Crystal  System  Theory  Remark  Q$_{Bader}$ of C (ground state) [e]  Bader charge of C with the core hole (hole charge included) [e]  Extra electrons in the adsorbate's Bader volumes with the core hole relative to the ground state (overestimate of charge transfer)
dehydrated amorphous SiO$_{2}$ surface exposing strained silicon atoms and bearing 1.4 free OH groups per square nanometer  C atom (bonded to 3 H and Hf, and to Si of the surface) of intact adsorbed HfCp2Me2, coverage = 0.69/nm2  r2SCAN on r2SCAN+rVV10 geometries  one small patch, and a learned potential made the glass; the surface is metastable, as it has a lower form; partly dissociated, with a bond stretched by over 18%; at best metastable, as a reacted form is lower  -0.73  -1.40  0.16